Computed values

ZrGe2SiO8 (Cmmm), +0.8% biaxial strain in the (001) plane by HSE06@PBE → calculated smallest direct gap 4.000 eV
TaHfC<sub>2</sub> (No. 123) by DFT (PBE) → density 13.47 g/cm³, mean distance to the nearest neighbour 2.270 Å, lattice constant a 3.226 Å, lattice constant c 4.541 Å, mean distance from the Hf site to its 6 nearest neighbours 2.278 Å; vs experimental value: Ta0.5Hf0.5C (alloy, rock salt, Fm-3m): density 13.6 g/cm³ (X-ray diffraction)
Li<sub>2</sub>Ca<sub>2</sub>Mg<sub>2</sub>O<sub>5</sub> (No. 164) by DFT (PBE) → volume 11 Å³/atom
ordered ZnS<sub>0.5</sub>Se<sub>0.5</sub> (No. 31), -0.8% biaxial strain parallel to (010) by r2SCAN meta-GGA → volume 21 Å³/atom
IrAgCu (P3m1) by PET-OMat-S (machine-learned potential) → bulk modulus 174 GPa
ZrNF (zirconium nitride fluoride) (No. 216), under uniaxial strain of -0.5% in the [001] direction by DFT (PBEsol) → lowest optical phonon at the zone centre (negative if imaginary) 261.3 cm⁻¹, mean electronic relative permittivity 6.828
In<sub>5</sub>AlP<sub>5</sub>As (No. 156), under uniaxial strain of +1.6% in the [1-100] direction by r2SCAN meta-GGA → mean electron mass 0.08 m_e
LiIn2 (P-3m1) by PBEsol+D3(BJ) (remark: doubtful) → density of states within about 0.2 eV of the Fermi level 0.292 states/eV per atom
Pb2Hg4S3Te3 (P3m1) by r2SCAN meta-GGA (remark: doubtful: it includes the strain energy of another functional's geometry) → energy of formation -0.2 eV/atom
MoNb7N8 (P2/m) by DFT-LDA → energy of formation -1.5 eV/atom
ordered Ru<sub>2</sub>Ge<sub>0.5</sub>Si<sub>0.5</sub> (No. 187) by AM05 → net moment 0.2 μB/atom
K2Hg3Sn2S8 (C2) by r²SCAN+D3(BJ) → hole mass (harmonic mean over directions) 0.888 m_e
BiSbTe3 (R3m), at 4 GPa by PET-MAD-S 1.6 (machine-learned potential) → volume 30 Å³/atom
Y2O3 (P-421c), +1.6% biaxial strain in the (110) plane by DFT (PBEsol) → energy relative to the unstrained cell 3.126 meV/atom, mean in-plane stress, positive in tension 1.965 GPa
ordered Sc<sub>0.5</sub>In<sub>0.5</sub>N (No. 166), +1% biaxial strain parallel to (11-20) by HSE06+SOC → calculated band gap 3.0 eV
PbAl<sub>2</sub>HfO<sub>6</sub> (No. 44) by MACE-MPA-0+D3(BJ) (machine-learned potential) (remark: without LO-TO splitting) → top optical phonon 753 cm-1